CH2OH adsorbed on a (110) molybdenum surface already carrying 2.3 acetylacetonate groups per square nanometer, 1.75 nm² cell, acac: acetylacetonate by rev-vdW-DF2 (remark: the layer has a lower arrangement that the search missed) → d_min(C–Mo), adsorbate C to surface Mo 2.29 Å, d_min(O–Mo), adsorbate O to surface Mo 2.32 Å, max. C-H bond length (adsorbate) 1.13 Å, d(C–O) in the adsorbate 1.48 Å, d(O–H) in the adsorbate 0.98 Å